First-principles data

| Crystal | Space group | Theory | Lowest Γ-point optical phonon frequency from a machine-learned potential (negative if imaginary) [cm-1] | Highest Γ-point phonon frequency without LO-TO splitting (machine-learning potential) [cm-1] | Lowest phonon frequency at cell-doubling wavevectors from a machine-learning potential (negative if imaginary) [cm-1] | Upper limit of the phonon spectrum predicted by an ML potential [cm-1] |
|---|---|---|---|---|---|---|
| (SF3)(BF4) (trifluorosulfonium tetrafluoroborate) | P23 | a learned potential, harmonic, on a structure that the potential relaxed and DFT didn't | 22 | 1222 | -4 | 1240 |